compound  space group  method  remark  result
orthorhombic ErScO3  Pnma  HSE06  4f levels left out  theoretical minimum direct energy gap 6.46 eV
(111)-oriented orthorhombic Ti2Fe3Pt3 surface  Pmmm  r2SCAN  -  surface energy 2.23 J/m²
tetragonal FeSb2O6  P42/mnm  r2SCAN  -  V/N 11.5 A^3/atom
orthorhombic NaFe3O5  Pnnm  r2SCAN+U  -  net magnetic moment μ 0.00 μB/atom